{"compound": "aqueous cleavage of the Si-N bond of Si(NH2)3-N(SiH3)2 (a cluster model of silicon nitride) by acetic acid", "system": "associative pathway, 3 additional explicit waters, etchant concentration 1 mol/L", "method": "r2SCAN-D4/SMD//B3LYP-D4", "remark": "this method missed its lab check; probably overstates the barrier, as another protonated group would leave first; ωB97M-V's Si-N barriers are far below those from measured etch rates", "Gibbs energy barrier at 25 °C (largest rise from the reactants or any minimum reached first) [kJ/mol]": 103.5, "log10 of the Eyring rate per bond in s⁻¹ (25 °C, 1 mol/L of etchant)": -5.3}
{"compound": "aqueous cleavage of the Si-O bond of Si(OSiH3)2(CH3)-OSiH3 (a cluster model of a low-k organosilicate) by water (helped by F⁻)", "system": "associative pathway, 3 additional explicit waters, etchant concentration 1 mol/L", "method": "r2SCAN-D4/SMD//B3LYP-D4", "remark": "this method missed its lab check", "Gibbs energy barrier at 25 °C (largest rise from the reactants or any minimum reached first) [kJ/mol]": 100.8, "log10 of the Eyring rate per bond in s⁻¹ (25 °C, 1 mol/L of etchant)": -4.9}
{"compound": "silicon–oxygen bond rupture by F⁻ together with NH4⁺ in water for the Si(OSiH3)2(CH3)–OSiH3 cluster representing a low-k organosilicate", "system": "3 extra explicit H2O, [preassociated etchant] = 1 M, associative alternative to the lowest-energy path found", "method": "ωB97M-V/C-PCM//B3LYP-D4", "remark": "this method missed its lab check", "Gibbs energy barrier at 25 °C (largest rise from the reactants or any minimum reached first) [kJ/mol]": 78.8}
{"compound": "the aqueous oxidation of the Ge-Si bond of GeH3-SiH3 (a cluster model of SiGe) by HO2⁻", "system": "3 further explicit waters, etchant at 1 mol/L, multistep oxidation", "method": "DLPNO-CCSD(T)/CBS//B3LYP-D4 plus ωB97M-V/SMD solvation", "remark": "this method missed its lab check; ωB97M-V's barriers for Ge and SiGe are far above those from measured etch rates", "Gibbs energy barrier at 25 °C (largest rise from the reactants or any minimum reached first) [kJ/mol]": 37.8, "log10 of the Eyring rate per bond in s⁻¹ (25 °C, 1 mol/L of etchant)": 6.2}
{"compound": "aqueous-phase Br2 oxidation of the Si(SiH3)2(OH)-SiH3 cluster model of Si at its Si-Si bond", "system": "3 additional explicit water molecules, 1 M etchant, single-step oxidation", "method": "r2SCAN-D4/SMD//B3LYP-D4", "remark": "this method missed its lab check", "Gibbs energy barrier at 25 °C (largest rise from the reactants or any minimum reached first) [kJ/mol]": 40.7, "log10 of the Eyring rate per bond in s⁻¹ (25 °C, 1 mol/L of etchant)": 5.7}
{"compound": "the aqueous cleavage of the In-O bond of InF2(H2O)-OIn(OH)2(H2O) (a cluster model of In2O3) by HF with H3O⁺", "system": "3 further explicit waters, etchant at 1 mol/L, its parts already together, a path on which the metal first binds the new group", "method": "LC-ωPBE-D3(BJ)/SMD//B3LYP-D4", "remark": "this method missed its lab check; rough, as its top isn't a saddle; the metal has fewer neighbors than in many solids, so may react far more easily than its film; the metal may hold too few waters; ωB97M-V's barriers on metals are below measured ones; forms with a further bridge, which can be much lower, were left out", "Gibbs energy barrier at 25 °C (largest rise from the reactants or any minimum reached first) [kJ/mol]": 59.8, "log10 of the Eyring rate per bond in s⁻¹ (25 °C, 1 mol/L of preassociated etchant)": 2.3}
{"compound": "aqueous cleavage of the Si-Si bond of SiH3-SiH3 (a cluster model of silicon) by water (helped by H3PO4)", "system": "3 more waters included explicitly, 1 mol dm⁻³ etchant, proceeds directly with no adduct", "method": "ωB97M-V/C-PCM//B3LYP-D4", "remark": "this method missed its lab check", "Gibbs energy barrier at 25 °C (largest rise from the reactants or any minimum reached first) [kJ/mol]": 151.4, "log10 of the Eyring rate per bond in s⁻¹ (25 °C, 1 mol/L of etchant)": -13.7}
{"compound": "the aqueous cleavage of the Si-N bond of Si(OPO(OH)2)(OH)2-NHSiH3 (a cluster model of nitride in phosphoric acid) by H3PO4", "system": "3 further explicit waters, etchant at 1 mol/L, associative path", "method": "ωB97M-V/C-PCM//B3LYP-D4", "remark": "this method missed its lab check; ωB97M-V's Si-N barriers are far below those from measured etch rates", "Gibbs energy barrier at 25 °C (largest rise from the reactants or any minimum reached first) [kJ/mol]": 49.2, "log10 of the Eyring rate per bond in s⁻¹ (25 °C, 1 mol/L of etchant)": 4.2}
{"compound": "the aqueous oxidation of the Ge-H bond of Ge(SiH3)2F-H (a cluster model of SiGe) by peracetic acid", "system": "3 further explicit waters, etchant at 1 mol/L, multistep oxidation", "method": "PBE0-D3(BJ)/SMD//B3LYP-D4", "remark": "this method missed its lab check; B3LYP-D4 and ωB97M-V disagree, so the saddle may be misplaced; ωB97M-V's barriers for Ge and SiGe are far above those from measured etch rates", "Gibbs energy barrier at 25 °C (largest rise from the reactants or any minimum reached first) [kJ/mol]": 99.8, "log10 of the Eyring rate per bond in s⁻¹ (25 °C, 1 mol/L of etchant)": -4.7}
{"compound": "aqueous cleavage of the Si-N bond of Si(NH2)3-NH2 (a cluster model of silicon nitride) by NH2OH (by its O)", "system": "associative pathway, 3 additional explicit waters, etchant concentration 1 mol/L", "method": "r2SCAN-D4/SMD//B3LYP-D4", "remark": "this method missed its lab check; ωB97M-V's Si-N barriers are far below those from measured etch rates", "Gibbs energy barrier at 25 °C (largest rise from the reactants or any minimum reached first) [kJ/mol]": 51.7, "log10 of the Eyring rate per bond in s⁻¹ (25 °C, 1 mol/L of etchant)": 3.7}
{"compound": "the aqueous cleavage of the Ti-O bond of Ti(OH)2F-OTi(OH)3 (a cluster model of TiO2) by HF2⁻", "system": "3 further explicit waters, etchant at 1 mol/L, a path on which the metal first binds the new group", "method": "ωB97M-V/C-PCM//B3LYP-D4", "remark": "this method missed its lab check; the metal has fewer neighbors than in many solids, so may react far more easily than its film; the metal may hold too few waters; ωB97M-V's barriers on metals are below measured ones; forms with a further bridge, which can be much lower, were left out", "Gibbs energy barrier at 25 °C (largest rise from the reactants or any minimum reached first) [kJ/mol]": 60.7, "log10 of the Eyring rate per bond in s⁻¹ (25 °C, 1 mol/L of etchant)": 2.2}
{"compound": "the aqueous oxidation of the Si-H bond of Si(OH)2F-H by peracetic acid", "system": "3 further explicit waters, etchant at 1 mol/L, multistep oxidation", "method": "ωB97M-V/C-PCM//B3LYP-D4", "remark": "this method missed its lab check; probably too high, as this functional overestimates saddles with a long O-O bond", "Gibbs energy barrier at 25 °C (largest rise from the reactants or any minimum reached first) [kJ/mol]": 103.6, "log10 of the Eyring rate per bond in s⁻¹ (25 °C, 1 mol/L of etchant)": -5.4}
{"compound": "oxidation by aqueous peracetic acid (PAA) of the Ge–Ge bond in germanium modeled as a GeH2F–GeH3 cluster", "system": "reactants plus 3 explicit H2O, etchant conc. 1 M, multistep oxidative route", "method": "ωB97M-V/C-PCM//B3LYP-D4", "remark": "this method missed its lab check; probably too high, as this functional overestimates saddles with a long O-O bond; ωB97M-V's barriers for Ge and SiGe are far above those from measured etch rates", "Gibbs energy barrier at 25 °C (largest rise from the reactants or any minimum reached first) [kJ/mol]": 133.7, "log10 of the Eyring rate per bond in s⁻¹ (25 °C, 1 mol/L of etchant)": -10.6}
{"compound": "aqueous Si-Ge scission with HF2⁻ as the etching species (SiH2(OH)-GeH3 cluster for SiGe)", "system": "associative pathway, 3 additional explicit waters, etchant concentration 1 mol/L", "method": "ωB97M-V/SMD//B3LYP-D4", "remark": "this method missed its lab check; ωB97M-V's barriers for Ge and SiGe are far above those from measured etch rates", "Gibbs energy barrier at 25 °C (largest rise from the reactants or any minimum reached first) [kJ/mol]": 50.2, "log10 of the Eyring rate per bond in s⁻¹ (25 °C, 1 mol/L of etchant)": 4.0, "log10 of the second-order Eyring rate constant per bond in L mol⁻¹ s⁻¹ (25 °C, dilute limit)": 4.0}
{"compound": "aqueous In-As scission with H3PO4 as the etching species (InCl2(H2O)-AsH2 cluster for InAs)", "system": "extra explicit waters: 3, etchant: 1 M, path: new group binds to the metal first", "method": "PBE0-D3(BJ)/SMD//B3LYP-D4", "remark": "this method missed its lab check; the metal has fewer neighbors than in many solids, so may react far more easily than its film; the metal may hold too few waters; ωB97M-V's barriers on metals are below measured ones", "Gibbs energy barrier at 25 °C (largest rise from the reactants or any minimum reached first) [kJ/mol]": 57.7, "log10 of the Eyring rate per bond in s⁻¹ (25 °C, 1 mol/L of etchant)": 2.7}
{"compound": "aqueous oxidation of the Si-Si bond of SiH2-SiH2 in the ring SiH2(SiH2)5 (a cluster model of amorphous silicon) by HO2⁻", "system": "reactants plus 3 explicit H2O, etchant conc. 1 M, multistep oxidative route", "method": "r2SCAN-D4/SMD//B3LYP-D4", "remark": "this method missed its lab check", "Gibbs energy barrier at 25 °C (largest rise from the reactants or any minimum reached first) [kJ/mol]": 34.0, "log10 of the Eyring rate per bond in s⁻¹ (25 °C, 1 mol/L of etchant)": 6.8}